DFT-r2SCAN predicts that Ru2Ni in Pnma (on the lattice of Co2Ni) has an average distance from each atom to its closest neighbor of 2.435 Å and a ⟨d⟩ from the Ru site to its 12 NNs of 2.470 Å.
DFT-r2SCAN gives TlBa₂PCl₂ in P-6m2 (-2.25% strain along [1-100], no Poisson relaxation) an average distance from each atom to its closest neighbor of 3.181 Å, a shortest P–X distance (X in the first shell) of 3.135 Å and a distance from P to its farthest first-shell neighbor of 3.141 Å.
DFT-r2SCAN gives Ir2Pb in Pnma (on the lattice of Ir2Sn) an average distance from each atom to its closest neighbor of 2.714 Å and a ⟨d⟩ from the Pb site to its 12 NNs of 2.851 Å.
HSE06+D3 predicts that C₂N₄O₄Se₃ in C2/c (at the lattice parameters of C₂N₄O₄S₃) has an average distance from each atom to its closest neighbor of 1.435 Å and a ⟨d⟩ from the Se site to its 2 NNs of 1.768 Å.